crystal, symmetry, system, theory, remark, result
Ti5Si3, P63/mcm, "substitutional Sb impurity at the Si site, 1-in-18 replacement", LDA, doubtful: it includes the strain energy of another functional's geometry, substitution energy 1.02 eV
InZnY2, P4/mmm, "(110) slab, 7.6 Å thick film", LDA, -, work function 3.89 eV
Mo2LaSi2C, P4/mmm, "substitutional Sn impurity at the Si site, 1-in-8 replacement", LDA, -, density of states within about 0.4 eV of the Fermi level 0.547 states/eV per atom
OsPuB4, Cmmm, "(010) slab, 9.4 Å thick film", optPBE-vdW, not the ground state, magnetic moment 0.70 μB/atom